At the r²SCAN-D4//PBE0-D3(BJ) level, the gas-phase reaction Zn(tBu)Cl → ZnCl + tBu (remark: the same calculation in ωB97M-V missed its lab check) shows a ΔH_diss(298 K) of the bond of 232.6 kJ mol⁻¹.